Computed values

Bi4S5Te (space group C2/m) was studied in PET-OMAD-S (machine-learned potential), where its Hill shear modulus equals 13.35 GPa, its Hill-averaged Young's modulus equals 32.92 GPa, its Poisson's ratio (Hill) equals 0.233, its aggregate compressional wave velocity VP equals 2.488 km/s, its transverse elastic wave velocity in the polycrystal equals 1.468 km/s and its Debye temperature from elastic constants equals 155.7 K.

Within PET-OMat-S (machine-learned potential), Nb5Cr (space group Cmmm) is found to have a Hill shear modulus of 23.54 GPa, a Hill-averaged Young's modulus of 67.65 GPa, a Poisson's ratio (Hill) of 0.437, an aggregate compressional wave velocity VP of 5.038 km/s, a transverse elastic wave velocity in the polycrystal of 1.685 km/s and a Debye temperature from elastic constants of 220.9 K.

HfVInC (space group P-3m1) was studied in PET-OMAD-S (machine-learned potential), where its Hill shear modulus equals 82.35 GPa, its Hill-averaged Young's modulus equals 204.7 GPa, its elastic stiffness constant C11 equals 246.7 GPa, its elastic stiffness constant C12 equals 75.55 GPa, its elastic stiffness constant C13 equals 79.49 GPa and its elastic stiffness constant C33 equals 231.0 GPa.

Within PET-MAD-S 1.6 (machine-learned potential), Ca2Cu3 (space group P-3m1) is found to have a Hill shear modulus of 19.41 GPa, a Hill-averaged Young's modulus of 49.86 GPa, an elastic stiffness constant C11 of 94.62 GPa, an elastic stiffness constant C12 of 42.41 GPa, an elastic stiffness constant C13 of 11.05 GPa and an elastic stiffness constant C33 of 54.14 GPa.